gas-phase reaction Ta(OH)<sub>2</sub>⁻ → Ta(OH) + OH⁻ | ωB97M-V//ωB97X-D3(BJ) (remark: not checked against measurements) | dissociation energy at 0 K: 4.53 eV
gas-phase reaction SnF3Cl → SnF3 + Cl | a collision-limit estimate on ωB97M(2)//PBE0-D3(BJ) (remark: not checked against measurements) | log10 of an upper bound on the high-pressure rate constant in s⁻¹ (200 °C): -21.8 | log10 of an upper bound on the high-pressure rate constant in s⁻¹ (300 °C): -15.0 | log10 of an upper bound on the high-pressure rate constant in s⁻¹ (400 °C): -10.3
Σ9 (114)[1-10] symmetric tilt grain boundary in bcc Mo | DFT (PBEsol) (remark: the same calculation in r2SCAN missed its lab check) | grain boundary energy: 2.046 J/m²
pseudomorphic Pd on V(110), 1 monolayer | r²SCAN+rVV10 (remark: the slab's magnetism may be an artefact) | work function: 4.25 eV | shortest distance from the first layer to substrate V: 2.59 Å | Bader charge per atom of the first layer: -0.43 e | magnitude of the top layer's Hirshfeld spin moment per atom: 0.00 μB | top layer's d-band centre relative to the Fermi level: -2.86 eV
rock-salt MgO with 2 Be for Mg in 16 formula units, one quasi-random cell, (111) film at -1% biaxial strain, space group P1, pseudocubic axes a ≤ b ≤ c | DFT-LDA (remark: the same calculation in PBEsol on the r2SCAN+rVV10 structure missed its lab check) | optical permittivity along a: 3.13 | optical permittivity along b: 3.13 | optical permittivity along c: 3.15
a-In-Ga-Zn-O (In:Ga:Zn = 1:2:1) containing an O_i defect, site whose q = 0 relaxed structure is a peroxide, cation distances 2.03 Å (Zn) and 2.17 Å (In) for one O, 2.18, 2.25 and 2.52 Å (all In) for the other | DD-PBE0 (remark: a learned potential made the glass; not checked against measurements, and a related check on crystals missed; one site in one model) | transition level below conduction band (0/-2): 1.90 eV | transition level above valence band (0/-2): 1.90 eV
(001)-oriented polar orthorhombic Hf<sub>0.5</sub>Zr<sub>0.5</sub>O<sub>2</sub> (space group Pca2_1) between short-circuited (110)-oriented tungsten electrodes, down-polarized monodomain film of 8 cation planes, chemically ordered, abrupt contacts, mismatch taken up by straining the bcc W, cubic fluorite as the zero of P, top contact with a complete Al layer replacing the outermost cations and 1/2 O missing per cation replaced | RPBE on r²SCAN+rVV10 geometries (remark: not checked against measurements) | shift of the top interface's electron barrier from the stoichiometric interface's: 0.75 eV
a free-standing (001) film of 6 cation layers cut from monoclinic (P21/c) HfO2, at +3% biaxial strain, bare | one-shot HSE06 on r²SCAN+rVV10 orbitals and geometries (remark: not checked against measurements; the k-mesh can miss a band edge) | ionisation energy (mean of both faces): 7.96 eV | electron affinity (mean of both faces): 2.37 eV | theoretical band gap (counting any surface states): 5.59 eV
isolated neutral K–Mo diatomic system, lowest potential curve found, separated-atom asymptote set to zero | scalar-relativistic LDA (remark: not checked against measurements) | interaction energy (1.2 Å apart): 51.80 eV | interaction energy (1.3 Å apart): 34.42 eV | interaction energy (1.4 Å apart): 22.87 eV | interaction energy (1.5 Å apart): 14.95 eV | interaction energy (1.6 Å apart): 9.692 eV | interaction energy (1.8 Å apart): 4.109 eV
normal Zn-O bond near the amorphous SiO<sub>2</sub>/amorphous InGaZnO<sub>4</sub> interface (model 2), 0.1 Å into the amorphous SiO2 from interface 1, total charge 0, reaction: Zn-O + H2O → Zn-OH + H-O | HISS (remark: one path at one site in one model; not checked against measurements) | energy of the initial state relative to the neutral site alone and H2O in the gas: 0.62 eV | energy of the transition state relative to the neutral site alone and H2O in the gas: 0.70 eV | energy of the final state relative to the neutral site alone and H2O in the gas: -0.01 eV
Al3 Zr1(110) (I4/mmm), outer planes as cut: Al2Zr2/Al4/Al2Zr2/Al4 at depths of 0.0/1.4/2.8/4.3 Å, axes: 4.0 × 4.0 × 17.3 Å | rev-vdW-DF2 (remark: not checked against measurements) | surface energy (at mid-range chemical potentials): 2.16 J/m2 | surface energy (Al-poor limit): 2.04 J/m2 | surface energy (Al-rich limit): 2.28 J/m2
otherwise H-covered 3C-SiC(001)-2×1, band of the bend of CH bonded to C and Si (the higher in wavenumber of 2 such; one mode per cell) at the reacting site after the step C2H2(g) → C2H2* (at the two atoms of one dimer (bare Si and bare Si)), 1.5 nm² cell | rev-vdW-DF2 (remark: not checked against measurements; the product may have lower forms) | infrared intensity (per cell, field normal to the surface): 0.0 km/mol
GaN:S (P63mc, [S] = 1.2×10²¹ cm⁻³, 2.78% of N sites), periodically doped with neutral impurities, r2SCAN cell parameters from before doping, excluding SOC | r2SCAN meta-GGA (remark: the same calculation in HSE06 missed its lab check) | rise of the absorption edge (undoped host with as many electrons in rigid bands): 1.526 eV | optical effective mass (undoped host with as many electrons in rigid bands): 0.463 m_e | unscreened plasma energy (undoped host with as many electrons in rigid bands): 1.91 eV
Ca1 Si1 (Cmcm), hop of a host Ca atom into an adjacent Ca vacancy, jump distance 3.83 Å, fractional displacement (-0.5, -0.22, -0.5) | r2SCAN meta-GGA (remark: not checked against measurements) | energy barrier: 1.26 eV
amorphous indium gallium zinc oxide with an atomic ratio of In:Ga:Zn = 2:1:2, O vacancy (charge +1; the missing O was bonded to 1 In, 1 Ga and 1 Zn; nearest metals Ga at 1.7 Å, Zn at 2.0 Å, In at 2.1 Å, In at 3.3 Å and Zn at 3.4 Å) | LAK on r²SCAN geometries (remark: not checked against measurements; a learned potential made the glass; the structure isn't a minimum in HSE06; this form is never the stable one in HSE06) | standard deviation of the whole ESR pattern from In, Ga and H hyperfine splittings: 48.9 mT | standard deviation of the whole ESR pattern from In, Ga and H hyperfine splittings (without the nucleus that adds most): 14.3 mT | participation ratio of the spin (as a share of a cell of about 160 atoms): 0.065
Ga1 P1 (F-43m), vacancy Frank partial, Burgers vector 1/3⟨111⟩, line along ⟨110⟩, fault plane (111), core structure: 5/7 ring, with every atom fourfold, dipole array with cores 16 Å apart | dielectric-dependent r²SCAN hybrid on r²SCAN geometries (remark: the same calculation in r2SCAN missed its lab check; the cell has little or no gap, so it may not be converged; an electronic state is unsure; the structures' cores lie at unlike spacings) | core energy above that of the lowest structure in r2SCAN (mean of the Ga and P cores): 0.194 eV/Å
a-Ga<sub>2</sub>O<sub>3</sub>:H_i, model 3 (180 atoms/cell), Fermi level at E<sub>C</sub>, reservoir ½H<sub>2</sub> | HSE06 hybrid DFT (remark: a learned potential made the glass; the activation energy is too high, to judge by measurements) | lowest formation energy plus long-range migration barrier (charge +1): 1.12 eV
pristine (010) facet of Pnma NiSi (smallest lattice constant b), Cl atom (bonded to W, and to Ni of the surface) of intact adsorbed WOCl4, θ = 0.89 nm⁻² | RPBE ΔSCF on r²SCAN+rVV10 geometries (remark: its lab check passed, but had no case like this; the thin slab distorts; the surface is metastable, as it has a lower form; at best metastable, as a reacted form is lower) | core-level Cl 2p3/2 binding energy (from the Fermi level, calibrated to one measured line): 198.66 eV
adsorbate-free W(100), one impact of a neutral 15 eV He atom, normally incident, aimed 0.90 Å from a top-layer W atom and 1.31 Å from one 1.5 Å deep, substrate temperature 0 K, depths relative to the highest substrate atom, negative above it | r²SCAN molecular dynamics (remark: one trajectory, not a mean) | kinetic energy of the slab (at 13.7 fs): 0.40 eV | kinetic energy of the slab (at 16.7 fs): 0.51 eV | kinetic energy of the slab (at 22.5 fs): 0.63 eV | kinetic energy of the slab (at 28.3 fs): 0.79 eV | kinetic energy of the slab (at 36 fs): 0.74 eV | kinetic energy of the slab (at 41 fs): 0.68 eV
the aqueous equilibrium [MoO4]²⁻ + C6H5NO2 ⇌ [MoO3(C6H4NO2)(OH)]²⁻, ligand, in any protonation state: picolinate | r²SCAN-D4/SMD//B3LYP-D4 with 12 explicit outer waters (remark: not checked against measurements, and ωB97M-V/SMD's mean absolute error on binding constants is 1.8 log units) | log10 of the equilibrium constant at 25 °C: -1.3
C<sub>4</sub>H<sub>5</sub>O<sub>5</sub>⁻ anion in water, singlet, closed by a hydrogen bond from an acidic OH to another of its oxygens, protonated at alcohol O and carboxyl O; ligand, in any protonation state: L-malate | ωB97M-V/SMD//B3LYP-D4 with 12 explicit outer waters | mean total intrinsic atomic orbital charge on the outer waters: -0.36 e
abstraction reaction SiH<sub>3</sub>N(CH<sub>3</sub>)<sub>2</sub> + H → SiH<sub>2</sub>N(CH<sub>3</sub>)<sub>2</sub> + H<sub>2</sub> in the gas phase | transition-state theory with Eckart tunneling on ωB97M-V//ωB97X-D3(BJ) | log10 of the rate constant in cm³ molecule⁻¹ s⁻¹ (100 °C, high-pressure limit): -12.2 | log10 of the rate constant in cm³ molecule⁻¹ s⁻¹ (200 °C, high-pressure limit): -11.8 | log10 of the rate constant in cm³ molecule⁻¹ s⁻¹ (300 °C, high-pressure limit): -11.5 | log10 of the rate constant in cm³ molecule⁻¹ s⁻¹ (400 °C, high-pressure limit): -11.3
180° polarization domain wall on the (010) plane of orthorhombic Zr<sub>0.964</sub>Si<sub>0.036</sub>O<sub>2</sub> (space group No. 29, Pca2_1), tetragonal distortion pattern reversed across the wall, polar layers aligned, Pbca-like at the wall, single random configuration of 168 sites | PBEsol on r²SCAN+rVV10 geometries (remark: not checked against measurements; a lower form on the path isn't counted) | wall energy: 2 mJ/m²
Hf1 Si1(201) (Pnma), outer planes as cut: Si/Si/HfSi/Hf at depths of 0.0/0.3/0.9/1.5 Å, axes: 6.9 × 3.8 × 5.2 Å | rev-vdW-DF2 (remark: not checked against measurements) | surface energy (at mid-range chemical potentials): 2.33 J/m2 | surface energy (Si-poor limit): 2.47 J/m2 | surface energy (Si-rich limit): 2.20 J/m2
isolated neutral Se–Os diatomic system, lowest-energy state found, separate α and β spatial orbitals | scalar-relativistic CCSD(T) (remark: unlike r2SCAN's) | net number of unpaired spins (1.8 Å apart): 0.00
amorphous InGaZnO4, In atom (bonded to 5 O; to 6 O without the defect; 2.49 Å from the defect) at an O vacancy holding two H (charge 0; as two H on metals; the missing O was bonded to 1 In, 1 Ga and 1 Zn; nearest metals Ga at 1.9 Å, Zn at 2.3 Å, In at 2.5 Å, Ga at 2.8 Å and Ga at 3.1 Å) | r2SCAN meta-GGA (remark: such values missed their lab check, which had only other elements; a learned potential made the glass; includes a lasting rearrangement of the glass) | quadrupole coupling C_Q of ¹¹⁵In: 253 MHz | field-gradient asymmetry η: 0.42
the aqueous cleavage of the Ge-Ge bond of Ge(GeH3)3-GeH3 (a cluster model of germanium) by water, 3 further explicit waters, in pure water, direct path with no adduct | ωB97M-V/SMD//B3LYP-D4 (remark: this method missed its lab check; rough, as its top isn't a saddle; ωB97M-V's barriers for Ge and SiGe are far above those from measured etch rates) | Gibbs energy barrier at 25 °C (largest rise from the reactants or any minimum reached first): 184.3 kJ/mol | log10 of the Eyring rate per bond in s⁻¹ (25 °C, in pure water): -19.5
Si(001)-2x1:H, reaction Si3H8(g) + H* → SiH3* + Si2H6(g) (exchange with a surface group; the molecule's Si atom gives one of its own H atoms to the leaving group, and takes the surface's) at a surface Ge atom next to Ge, surface supercell of 2.36 nm² | ωB97M-V//r²SCAN+rVV10 with a CCSD(T) cluster correction (remark: not checked against measurements) | adsorption energy before reaction (negative if bound): -0.61 eV | reaction energy (from the separated reactants to the separated products): -0.42 eV | reaction energy (from the separated reactants to the adsorbed products, before desorption): -0.75 eV | desorption energy of the gaseous product: 0.34 eV
bare Co(0001), reaction [C5H7O2]* + Hf(NMe2)4 → NMe2* + [C5H7O2]Hf(NMe2)3* (Hf(NMe2)4 = tetrakis(dimethylamido)hafnium) at a full inhibitor layer of acetylacetone (enol) (bound by Hacac → C5H7O2* + ½ H2; 2.7 per nm²), less one molecule per cell,, 1.47 nm² cell, gas at 10 Pa | transition-state theory on optB88-vdW//r²SCAN+rVV10 (remark: not checked against measurements; from a constrained structure, not a true saddle; with estimated vibrations) | log10 of the rate constant of the reaction from the adsorbed state in s⁻¹ (250 °C): 8.7
gas-phase dissociation Ti(NEtMe)4 → Ti(NEtMe)3 + NEtMe | B2GP-PLYP-D3(BJ)//ωB97X-D3(BJ) (remark: not checked against measurements) | bond dissociation energy at 0 K: 3.64 eV
isolated neutral Ti–Zr diatomic system, lowest-energy state found, separate α and β spatial orbitals | scalar-relativistic r²SCAN | net number of unpaired spins (1.8 Å apart): 2 | net number of unpaired spins (2 Å apart): 2
interstitial molecular O<sub>2</sub> in amorphous In-Ga-Zn-O with In:Ga:Zn of 1:3:6, adjacent to a void, where the 0 charge state is a spin-triplet O<sub>2</sub> molecule with one O coordinated to Zn at 2.32 Å and the other to no cation | r2SCAN meta-GGA (remark: a learned potential made the glass; not checked against measurements, and a related check on crystals missed; one site in one model) | transition level below conduction band (0/-1): 0.86 eV